| crystal | symmetry | case | functional | remark | result |
|---|---|---|---|---|---|
| ordered Ga0.2Al0.8Sb | #82 | temperature: 300 | hybrid DFT (HSE06) | - | lattice thermal conductivity along c at 300 K by the Boltzmann equation in HSE06 39.90 W/(m K) |
| spinel MgRh2O4 | - | (311) surface plane | DFT (r2SCAN) | - | surface energy 1.94 J/m2 |
| Zr3GaC | #221 | - | DFT (r2SCAN) | - | shear modulus 82 GPa; Young's modulus 207 GPa |
| GdMgScO4 | Pnma | temperature: 300 | Boltzmann equation in r2SCAN | - | mean width of the phonons, as a share of their frequency, at 300 K by the Boltzmann equation in r2SCAN 2.65 %; share of the lattice thermal conductivity that is tunnelling between modes at 300 K by the Boltzmann equation in r2SCAN 10.86 % |
| ordered In0.875Al0.125P | #216 | temperature: 300 | DFT (PBEsol) | - | lattice thermal conductivity in its best direction at 300 K by the Boltzmann equation in PBEsol 33.43 W/(m K); mean lattice thermal conductivity with one isotope of each element at 300 K by the Boltzmann equation in PBEsol 33.61 W/(m K); share of the heat-carrying phonons' scattering that is by four-phonon collisions at 300 K by the Boltzmann equation in PBEsol 21.0 %; free path beyond which half of the heat is carried at 300 K by the Boltzmann equation in PBEsol 466.2 nm; lattice thermal conductivity along a at 300 K by the Boltzmann equation in PBEsol 33.43 W/(m K); lattice thermal conductivity along b at 300 K by the Boltzmann equation in PBEsol 33.43 W/(m K) |
| Ni9O10 | #2 | - | r2SCAN+U | without scattering by spins | lattice thermal conductivity along a at 300 K by the Boltzmann equation in r2SCAN+U 12.89 W/(m K); lattice thermal conductivity along b at 300 K by the Boltzmann equation in r2SCAN+U 13.37 W/(m K); lattice thermal conductivity along c at 300 K by the Boltzmann equation in r2SCAN+U 10.61 W/(m K); lattice thermal conductivity in its best direction at 300 K by the Boltzmann equation in r2SCAN+U 13.40 W/(m K); mean lattice thermal conductivity with one isotope of each element at 300 K by the Boltzmann equation in r2SCAN+U 12.42 W/(m K) |
| HgGa4Sb4Te | R3m | - | DFT (r2SCAN) | - | lattice thermal conductivity in its best direction at 300 K by the Boltzmann equation in r2SCAN 4.79 W/(m K) |
| Sc3MoN4 | #2 | - | hybrid DFT (HSE06) | - | calculated band gap 0.28 eV |
| ordered GaSe0.75S0.25 | #186 | - | MPB, on r2SCAN+rVV10 with the gap of HSE06 | - | least pitch of two waveguides at 1550 nm 1468 nm |
| MnFe6Ge | Cmmm | - | DFT (r2SCAN) | - | largest atomic moment 3.80 μB; magnetisation 1.23 T; size of the spin polarisation at Fermi level 31 %; lead of parallel spins over the best other order -13 meV per magnetic atom |
| Al4C3 | #186 | (0001) surface plane | DFT (r2SCAN) | - | surface energy 1.24 J/m2 |
| Li2CuSb | F-43m | - | DD-r2SCANH with spin-orbit coupling | - | calculated band gap 0.85 eV |
| Fe3Co4Ga | P4/mmm | - | DFT (r2SCAN) | - | formation energy -0.24 eV/atom |
| YVNi2Sn2 | #160 | - | hybrid DFT (HSE06) | - | calculated least direct gap 1.10 eV |
| BaYInO4 | #29 | - | MPB, on r2SCAN with the gap of HSE06 | - | least pitch of two waveguides at 450 nm 823 nm |
| SrCu2GeSe4 | #40 | - | DFT (r2SCAN) | - | volume 23.9 Å³/atom |